Calculated properties

Q: What does optB88-vdW//r2SCAN+rVV10 give for the reaction Hf(NMe2)4 → C8H23HfN4* + H* (by C-H scission; Hf(NMe2)4 = tetrakis(dimethylamido)hafnium) at a full inhibitor layer of ethanol (bound by EtOH → C2H5O* + ½ H2; 4.7 per nm²), less one molecule per cell, on bare Cu(111) surface (slab cell with a surface area of 1.48 nm²) (remark: not checked against measurements; the inhibitors move aside, over an unknown barrier)?
A: The reaction energy from the separated reactants to the adsorbed products is 0.10 eV.

Q: What does r²SCAN give for Ta at the Cu(111)/β-Si3N4(0001) coincidence interface (area per solute 0.50 nm², supercell with 9:1 surface cells, rotation angle 0°, in-plane strains in Si3N4 of -0.3% and -0.3%) (remark: this method missed its lab check; an idealized interface, with no sites tried inside the Si3N4; the fracture surfaces are metastable; the conductor would break within itself first; includes a transfer of charge that parted faces wouldn't have)?
A: The ΔW_sep per solute atom (Rice-Wang), solute on the Si3N4 fracture surface, negative for embrittlement is -1.01 eV and the areal change in work of separation caused by the solute (negative if embrittling), solute on the Si3N4 fracture surface is -0.32 J/m^2.

Q: What does transition-state theory on optB88-vdW//r2SCAN+rVV10 give for the reaction O-H* + Hf(NMe2)4 → O-Hf(NMe2)3* + HNMe2 (Hf(NMe2)4 = tetrakis(dimethylamido)hafnium) at a full inhibitor layer of 1,2,4-triazole (bound by triazole + OH* → C2H2N3* + H2O; 4.2 per nm²) on non-crystalline HfO2 with 6.7 surface OH groups per square nanometer (lateral cell area 1.19 nm², under 10 Pa of gas) (remark: not checked against measurements; a surface atom is drawn up, over an unknown barrier; one patch of a glass that a learned potential made; with estimated vibrations)?
A: The log10 of the net rate per site in s⁻¹ at 150 °C, for this reaction in the absence of competing ones is -4.5, the log10 of the net rate per site in s⁻¹ at 250 °C, for this reaction in the absence of competing ones is -4.6 and the log10 of the net rate per site in s⁻¹ at 350 °C, for this reaction in the absence of competing ones is -4.7.

Q: What does PBEsol ΔSCF on r2SCAN+rVV10 geometries give for a C atom (bonded to H and 2 C, and to Ir of the surface) of intact adsorbed acetylacetone (enol) on pristine Ir(111) (adsorbed at a surface density of 0.98 × 10¹⁴ per cm²) (remark: its lab check passed, but had no case like this)?
A: The binding energy of the C 1s photoemission line (zero at the Fermi level, calibrated using one measured line) is 284.32 eV.

Q: What does rev-vdW-DF2 give for CHC(O)O* → CO2* + CH* on Ru(10-11) (remark: this method missed its lab check)?
A: The intrinsic activation energy of the surface step, from the adsorbed reactant is 0.58 eV.

Task: estimate the HSE06 on r2SCAN geometries result for an O atom (bonded to 1 In, 1 Ga and 2 Zn; to 1 In, 1 Ga and 1 Zn without the defect; 3.16 Å from the defect) at interstitial H (charge -1; as a hydroxyl; nearest metals Ga at 2.4 Å, Ga at 2.4 Å, Zn at 2.5 Å, In at 3.1 Å and In at 3.2 Å) in non-crystalline InGaZnO4 formed by cooling at 3 kelvin per picosecond (remark: such values missed their lab check; a learned potential made the glass; metals trap two of the electrons, and in HSE06 such forms are almost never as stable as charge +1; includes a lasting rearrangement of the glass).
Answer: ¹⁷O NMR quadrupolar coupling parameter C_Q -2.58 MHz

Q: What does detailed balance with unit sticking on optB88-vdW//rev-vdW-DF2 give for HCN on the Si-terminated (110) surface of Mo3Si (remark: the same calculation in rev-vdW-DF2 missed its lab check on binding energies)?
A: The log₁₀ of the desorption rate coefficient in s⁻¹ at 200 °C is 2.5, the log₁₀ of the desorption rate coefficient in s⁻¹ at 300 °C is 5.1 and the log₁₀ of the desorption rate coefficient in s⁻¹ at 400 °C is 6.9.

Q: What does ωB97M-V/SMD//B3LYP-D4 give for the second transition state in the aqueous cleavage of the Si-O bond of Si(OH)2F-OSi(OH)3 (a cluster model of SiO2) by H2PO4⁻ (3 further explicit waters, etchant at 1 mol/L, associative path; at this point: Si-O breaks and H transfer)?
A: The Wiberg bond index of the Si–O bond to the leaving group is 0.39, the net atomic charge of the silicon centre from intrinsic atomic orbitals is 1.92 e and the IAO charge on the leaving O is -0.91 e.

Task: estimate the HSE06-D3(BJ)//r2SCAN+rVV10 result for the reaction O-SiCl3* + H2O + H2O → O-SiCl2(OH)* + HCl + H2O (co-reactant's ligand exchange; following O-H* + SiCl4 → O-SiCl3* + HCl; the grafted Si is bonded to one O of the surface) on α-cristobalite SiO2(101) with single silanols (one OH per surface Si) at 4.9 per nm² (lateral cell area of 1.63 nm²) (remark: not checked against measurements).
Answer: energy of co-adsorbing both molecules ahead of reaction (negative when bound) -1.46 eV, reaction energy after desorption of the gaseous product, relative to the separated reactants -0.06 eV, energy of reaction from isolated reactants to isolated products, at the best site identified -0.39 eV, reaction energy from separated reactants to adsorbed products, before desorption -1.07 eV and combined desorption energy of both gas-phase products 1.02 eV

Task: estimate the optB88-vdW//rev-vdW-DF2 result for surface dissociation AlH2(N(CH3)2)* → AlH2* + N(CH3)2* on CoAl(110) with Al/Co termination (remark: the same calculation in rev-vdW-DF2 missed its lab check).
Answer: intrinsic activation energy of the surface step, from the adsorbed reactant 0.97 eV and E_TS − E(gas-phase reactant) -2.42 eV

Task: estimate the transition-state theory on HSE06-D3(BJ)//r2SCAN+rVV10 result for the reaction [C6H6N]* + W(CO)6 → [C6H6N]W(CO)5* + CO at a full inhibitor layer of aniline (bound by aniline + OH* → C6H6N* + H2O; 4.5 per nm²) on non-crystalline Al2O3 with 7.2 surface OH groups per square nanometer (lateral cell area 1.11 nm², under 10 Pa of gas) (remark: not checked against measurements; a structure isn't fully relaxed; from a constrained structure, not a true saddle; one patch of a glass that a learned potential made; the slab has a lower form; with estimated vibrations).
Answer: Arrhenius activation energy for reaction from the adsorbed state (250 °C) 5.10 eV, lg(k/s⁻¹) for the reaction starting from the adsorbed state, 250 °C -37.0 and log10 of the reactive sticking coefficient at 250 °C -50.5

Q: What does optB88-vdW//rev-vdW-DF2 give for c-CCCHCHCHCH/Rh(211) (remark: the same calculation in rev-vdW-DF2 missed its lab check)?
A: The formation energy relative to CH4(g) and H2(g) is 5.44 eV.

Q: What does transition-state theory on ωB97M-V//r2SCAN+rVV10 give for the reaction BH2* + H* → BH* + H2(g) (elimination from an adsorbed fragment; the group's H leaves with the other site's H) at the two atoms of one dimer (Ge-BH2 and Ge-H) on otherwise H-terminated Si(001)-(2×1) (lateral cell area of 2.36 nm²) (remark: not checked against measurements; other bonds change too; the surface rearranged as it relaxed)?
A: The log10[k(400 °C)/s⁻¹], starting from the first state of the path is 1.6, the log10[k(600 °C)/s⁻¹], starting from the first state of the path is 4.7, the log10[k(800 °C)/s⁻¹], starting from the first state of the path is 6.6 and the log10[k(1000 °C)/s⁻¹], starting from the first state of the path is 7.9.

Task: estimate the LAK on r2SCAN geometries result for an In atom (neighbours O at 2.02, 2.05, 2.10, 2.13 and 2.33 Å; nearest metal Ga at 3.04 Å; 5.16 Å from the defect) at an O vacancy (charge +1; the missing O was bonded to 1 In, 1 Ga and 2 Zn; nearest metals Zn at 1.8 Å, In at 2.0 Å, Zn at 2.3 Å, Ga at 2.5 Å and Zn at 3.2 Å) in amorphous In-Ga-Zn-O (In:Ga:Zn = 1:1:2) (remark: a learned potential made the glass; it may ionize in a larger cell; this form is never the stable one in HSE06).
Answer: local s spin magnetization inside the PAW sphere 0.003 electrons, p-orbital spin population in the atom's PAW sphere 0.001 electrons and spin-up minus spin-down d occupation in the atom's PAW sphere 0.001 electrons

Task: estimate the rev-vdW-DF2//r2SCAN+rVV10 result for the etch step Br2(g) → Br (near the surface, with no covalent bond to it) + Br (on its neighbour Si), with none of the surface's bonds parted, where Br isn't free, but shares its unpaired electron with Br, 2.9 Å away (the first reaction of Br2 near the Si-Si back bond of (*Si)2(*SiBr)SiBr) on Si(100)-(2×1):Br with one Br on each dimer atom (A = 1.18 nm² per surface cell) (remark: not checked against measurements).
Answer: pre-reaction adsorption energy, negative for a bound state -0.23 eV

Q: What does ωB97M-V/SMD//B3LYP-D4 give for the aqueous-phase scission of the Si-O linkage by HF2⁻ in the Si(CH3)(OH)2-OSiH3 cluster representing an organosilicate low-κ dielectric (explicit solvation by 3 further H2O, 1 mol dm⁻³ etchant, by an associative mechanism) (remark: this method missed its lab check)?
A: The Gibbs free energy barrier at 25 °C (largest rise from the reactants or any preceding minimum) is 57.8 kJ/mol, the log10 k (Eyring, per bond, k in s⁻¹, 25 °C, 1 M etchant) is 2.7 and the Eyring log(k_2/M⁻¹ s⁻¹) per bond at 25 °C and infinite dilution is 2.7.